Computed values

Task: estimate the PBE+U result for Pd(100)|MgO|NiO|MgO at −0.65% strain.
Answer: φ 3.49 eV, ordering energy 108 meV, overlayer stress -26.3 N/m and ideal work of separation 0.685 J/m2

Task: estimate the GGA-PBE result for the (110) surface of LaRhAs (space group I41md).
Answer: WF 3.6 eV

Task: estimate the r2SCAN+rVV10 result for BaPbSi2O6 (space group P21).
Answer: density 5.35 g/cm3, ΔE vs. competing phases 37 meV/atom and crystal binding energy relative to isolated atoms 6.03 eV atom⁻¹

Task: estimate the GGA-PBE result for tetragonal CsCaNi₄As₄ (space group P4/mmm, #123).
Answer: formation energy -0.5 eV atom⁻¹